elementary step HCHO* → HCO* + H* on EtCp-covered Ir(111) (1.9 EtCp nm⁻²), A = 1.61 nm² by rev-vdW-DF2 (remark: this method missed its lab check on clean surfaces' barriers; the saddle is mainly another motion than the bond's breaking; the clean surface's cell may differ in width; the clean surface's value is doubtful) => ΔE_TS relative to the clean surface (gas-phase reference for both) 0.01 eV
amorphous Ga₂O₃, O atom (neighbours Ga at 1.81 Å (which has 4 O), Ga at 1.86 Å (5 O), Ga at 2.08 Å (4 O); 2.18 Å from the defect) at an O vacancy (charge 0; the missing O was bonded to 3 Ga; nearest metals Ga at 1.4 Å, Ga at 1.7 Å, Ga at 2.3 Å, Ga at 3.0 Å and Ga at 3.6 Å) by r2SCAN (remark: such values missed their lab check; a learned potential made the glass) => ¹⁷O NMR quadrupolar coupling parameter C_Q 4.12 MHz, quadrupolar asymmetry 0.67
bare (100)-oriented TiN surface, ordered monolayer of the phosphonic acid C6H6F9O3P (R-PO(OH)2 → RPO3H* + ½ H2, R = 1H,1H,2H,2H-perfluorohexyl), surface density 3.74 molecules per nm², 2 in each cell by rev-vdW-DF2 => no. of gauche bonds in tails 0 per cell, average number of bonds between adsorbate and surface, N_b 2 per molecule, average O(molecule)–Ti(surface) bond distance 2.09 Å
Co diffusion along the coincidence interface of Cu(111) with Ta-terminated trigonal Ta2N(0001), matched at 13:9 surface cells, rotated by 13.9°, Ta2N strained by -1.2% and -1.2% by RPBE (remark: the same calculation in r2SCAN missed its lab check; an idealized interface) => energy difference between substitutional Co and the most stable state of Co there 0.00 eV, energy difference between the substitutional Co–vacancy pair on Cu sites and the most stable state of Co there 0.35 eV
RuO₄ adsorbed on the bare (111) facet of Pt, adsorbed without dissociation, 0.94/nm² by vdW-DF2 => length of the shortest adsorbate-to-surface O-Pt bond 2.09 Å
gaseous Ir(C5Me5), name: (pentamethylcyclopentadienyl)iridium by G0W0@ωB97X-D3(BJ)//ωB97X-D3(BJ) (remark: not checked against measurements; a ground state's spin is unsure) => binding energy of occupied level 7 counted down from the HOMO, degenerate levels counted once 8.1 eV, binding energy of occupied level 8 counted down from the HOMO, degenerate levels counted once 9.0 eV, binding energy of occupied level 9 counted down from the HOMO, degenerate levels counted once 9.6 eV, binding energy of occupied level 10 counted down from the HOMO, degenerate levels counted once 9.8 eV, binding energy of occupied level 11 counted down from the HOMO, degenerate levels counted once 11.8 eV, binding energy of occupied level 12 counted down from the HOMO, degenerate levels counted once 11.8 eV
an N vacancy near the interface of Si3N4 on Si(001), 0.3 Å into the amorphous Si3N4 from interface 1 by HISS (remark: one site in one model; one charge is only metastable; the defect moves or rebonds away from this site; the same calculation in HSE06 missed its lab check) => +1/-1 trap level above the silicon valence band edge 2.50 eV
monoclinic HfO₂ [P2₁/c], Al-Si pair (AlHf–SiHf), charge 0, spin 1/2, about C1 symmetry, nucleus: O with 1 Si at 1.66 Å and 2 Hf at 2.19 to 2.71 Å, 2.13 Å from the atom with the most spin by HSE06 (remark: a lower, rearranged state exists) => principal component of A(¹⁷O) with the smallest absolute value -8.69 MHz, oxygen-17 hyperfine interaction tensor eigenvalue with the middle absolute value -9.95 MHz, ¹⁷O principal hyperfine coupling constant (largest in magnitude) -190 MHz, core spin-polarisation contribution to A_iso(¹⁷O) 51.0 MHz
the reaction Ru(hfac)2(CO)2* → Ru(hfac)(CO)2* + hfac* on Ru(0001) precovered with 5.0 O per nm², 1.59 nm² cell, hfac: hexafluoroacetylacetonate by harmonic transition-state theory on RPBE//rev-vdW-DF2 (remark: the barrier may be too high, as the path starts above the reactants' lowest state; DFT didn't follow the whole path; may be too fast, as any rise to the separated fragments isn't counted; the reactant is unbound in this method, so this means little) => lg(k_fwd/s⁻¹) at 200 °C 3.1, lg(k_fwd/s⁻¹) at 300 °C 4.9, lg(k_fwd/s⁻¹) at 400 °C 6.2
bulk YF3 [Pnma], etch reaction YF3(s) + 3 HCOOH(g) → Y(HCOO)3(g) + 3 HF(g) by HSE06-D3(BJ)//r²SCAN+rVV10 (remark: only r2SCAN+rVV10 has a lab check's verdict) => ΔE_rxn per atom removed (overall reaction) 3.87 eV
Ni(111) (clean surface), ordered monolayer of the carboxylic acid C7H5F9O2 (R-COOH → RCOO* + ½ H2, R = 1H,1H,2H,2H-perfluorohexyl), surface density 2.4 molecules per nm², 1 in each cell by BEEF-vdW on rev-vdW-DF2 geometries (remark: this kind of calculation missed its lab check; such changes were mostly too negative) => work function shift relative to the uncoated surface 0.43 eV
β-Si₃N₄(0001) terminated with 6.0 NH₂ and 6.0 NH groups per nm², reaction Al-N-H* + TaCl5 → Al-N-TaCl4* + HCl (next cycle's ligand exchange; following N-H* + AlMe3 → N-AlMe2* + CH4 and then N-AlMe2* + NH3 → N-AlMe(NH2)* + CH4 and then N-AlMe(NH2)* + NH3 → N-Al(NH2)2* + CH4; the grafted Al is bonded to one N and two NH2 of the surface), simulation cell of area 1.50 nm² by HSE06-D3(BJ)//r²SCAN+rVV10 (remark: not checked against measurements) => E(separated products) − E(separated reactants) -1.56 eV, reaction energy from separated reactants to separated products at the most favorable site found -1.78 eV, ΔE_rxn from separated reactants to products still adsorbed on the surface -2.00 eV, ΔE for desorption of the volatile product 0.44 eV
BN [F4̄3m], La at the B position (LaB), charge state +2, free-carrier scattering neglected, defect concentration 1 × 10²⁰ cm⁻³ by r²SCAN + T-matrix and Boltzmann transport (remark: this method missed its lab check on dopants that give free carriers; the defect's scattering is probably a little low) => average rate of phonon scattering by defects at 3 THz 6.5 ns⁻¹, average rate of phonon scattering by defects at 4 THz 99 ns⁻¹, average rate of phonon scattering by defects at 6 THz 450 ns⁻¹, average rate of phonon scattering by defects at 8 THz 91 ns⁻¹, average rate of phonon scattering by defects at 12 THz 91 ns⁻¹, average rate of phonon scattering by defects at 16 THz 150 ns⁻¹
α-quartz SiO₂, interstitial Cr atom (Crᵢ) by r2SCAN (remark: a lower state may be missing; the guest may have taken a host atom's site) => unpaired-electron count n_unp at a net charge of -2 4, Cr local moment for q = -2 (PAW sphere) 3.23 Bohr magnetons
Sb₂Te₃, recoiling Te atom, tetradymite structure, site with 6 Sb neighbours, 140 atoms, T = 0 K, r2SCAN+rVV10 lattice, knock-on along [0.61 -1 0.39 -0.08] at 37° to the closest bond direction, path passing 1.6 Å from the Te atom 4.0 Å ahead by r²SCAN molecular dynamics (remark: not checked against measurements) => excess energy of the relaxed damaged cell over the undamaged cell following a recoil of 20.6 eV 1.87 eV
Si, Pt-S pair (PtSi–SSi), charge -1, spin 1/2, about Cs symmetry, nucleus: Si with 1 S at 2.20 Å and 3 Si at 2.32 to 2.39 Å, 3.73 Å from the atom with the most spin, mean of 2 alike by r²SCAN on HSE06 geometries (remark: this charge is never the stable one; the isotropic part lacks core polarization) => ²⁹Si isotropic hyperfine coupling constant -15.8 MHz, anisotropic ²⁹Si hyperfine constant b (A∥ = a + 2b) -1.15 MHz